Simulation summary

Pb2HgO2Cl2 (C2/m)
functional: r²SCAN+rVV10
unit cell dimension a: 11.79 Å
unit-cell parameter b: 3.911 Å
c-axis lattice parameter: 7.828 Å
ρ_calc: 7.882 g/cm^3
nearest-neighbor distance averaged over all atoms: 2.421 Å
β (conventional cell): 123.1 degrees

TiPdZn2 (F-43m), neutral Pd-on-Zn antisite (next to 4 Pd and 4 Zn), 32-atom cell
functional: r²SCAN
average outward relaxation of the first-neighbor shell around the defect: 0.050 Å
maximum atomic displacement in the host lattice: 0.111 Å